HSE06 run on baddeleyite (zirconia), In_Zr defect, 0 charge state, S = 1/2, symmetry close to C1 (remark: a lower, rearranged state exists) finished: net spin magnetization summed over all In sites = 0.00 electrons, net spin magnetization summed over all O sites = 1.03 electrons, net spin magnetization summed over all Zr sites = -0.04 electrons
DD-PBE0 on HSE06 geometries run on bixbyite In2O3 (Ia-3), N on O's site next to Zn on In's site, charge -1, spin 1/2, on the In site with 6 O at a mean 2.19 Å, about C1 symmetry finished: net spin magnetization summed over all In sites = -0.01 electrons, net spin magnetization summed over all N sites = 0.89 electrons, net spin magnetization summed over all O sites = 0.11 electrons, net spin magnetization summed over all Zn sites = 0.02 electrons